{"compound": "Rb2UO4", "space_group": "I4/mmm", "method": "r²SCAN", "DOS effective mass md* of the conduction band [m0]": 39, "conduction-band effective DOS at 300 K [cm⁻³]": 6.2e+21, "energy separation to the next conduction band [eV]": 0.09, "hole effective mass [m0]": 3.2, "density of states effective mass of holes [m0]": 3.0, "300 K effective density of valence-band states NV [cm⁻³]": 1.3e+20}
{"compound": "Li3CuNp2Se6", "space_group": "C2/m, no. 12", "method": "r²SCAN", "DOS effective mass md* of the conduction band [m0]": 28, "conduction-band effective DOS at 300 K [cm⁻³]": 3.7e+21, "energy separation to the next conduction band of the same spin [eV]": 0.00, "hole effective mass [m0]": 3.2, "density of states effective mass of holes [m0]": 4.9, "300 K effective density of valence-band states NV [cm⁻³]": 2.7e+20}
{"compound": "NaSmMgCl6", "space_group": "P-31c, no. 163", "method": "r2SCAN+rVV10", "DOS effective mass md* of the conduction band [m0]": 6.1, "conduction-band effective DOS at 300 K [cm⁻³]": 3.7e+20, "energy separation to the next conduction band [eV]": 0.00, "hole effective mass [m0]": 2.6, "density of states effective mass of holes [m0]": 4.7, "300 K effective density of valence-band states NV [cm⁻³]": 2.6e+20}
{"compound": "Ag2BeSnS4", "space_group": "I-42m, no. 121", "method": "r²SCAN", "DOS effective mass md* of the conduction band [m0]": 0.22, "conduction-band effective DOS at 300 K [cm⁻³]": 2.6e+18, "energy separation to the next conduction band [eV]": 1.71, "hole effective mass [m0]": 0.96, "density of states effective mass of holes [m0]": 2.2, "300 K effective density of valence-band states NV [cm⁻³]": 8.1e+19}